EAM (force field) predicts that TiTa5Pt2 (P-4m2) has a lowest optical phonon at the zone centre (negative if imaginary) of 66.07 cm⁻¹.